Calculated properties

According to r²SCAN+U, Cs4BiCu6SbF22 [Pm, monoclinic] has a shear modulus of elasticity of 17 GPa and a Young's modulus of 44 GPa.
According to r²SCAN+U, Mg3Ti2O6 (magnesium titanium oxide) [C2/m, monoclinic] has a maximum magnetic moment on an individual atom of 0.65 μ_B, a magnetization of 0.00 T and an energy of the lowest non-ferromagnetic order relative to the ferromagnetic state of -28 meV per magnetic atom.
At the r2SCAN level, BaB3C2N [Pmma, orthorhombic] shows a mean atomic volume of 13.2 Å³ per atom.
At the r2SCAN level, Cr2Ga3Si (chromium gallium silicide) [Fmmm, orthorhombic] shows a magnetic moment per atom of 0.00 Bohr magnetons per atom.
According to r2SCAN, an intermetallic MoCo(110) slab [P2_1/m, monoclinic] has a vacuum work function of 4.37 eV.
At the r²SCAN+rVV10 level, HgNbSe3 (mercury niobium selenide) [P1, triclinic] shows a density of 7.07 g/cm³, a ΔE vs. competing phases of 36 meV atom⁻¹, a crystal binding energy relative to isolated atoms of 3.79 eV/atom and a N(E_F) of 0.29 per eV per atom.
At the r²SCAN+rVV10 level, MgAu2S2 [C222] shows a magnetic moment per atom of 0.00 Bohr magnetons per atom.
At the r2SCAN level, BaMg3O4 [P4/nmm] shows a density of 4.52 g/cm³, a ΔE vs. competing phases of 43 meV atom⁻¹ and a crystal binding energy relative to isolated atoms of 5.19 eV/atom.